Simulation summary

* Ir(111) with one fcc-bound O atom per four top-layer Ir atoms (2×2 periodicity), surface Ir atom (bonded to 9 Ir, and to 2 C of the adsorbate; 1.0 Å below the adsorbate-free surface's top heavy atom) beside intact adsorbed pyrrole, θ = 0.98 nm⁻²: RPBE ΔSCF on r2SCAN+rVV10 geometries (remark: its lab check passed, but had no case like this; a bond of the surface opens) Ir 4f7/2 binding energy (referenced to the Fermi level, calibrated to one measured line) 60.53 eV, E$_B$(Ir 4f7/2) − E$_B$(substrate Ir 4f7/2) -0.28 eV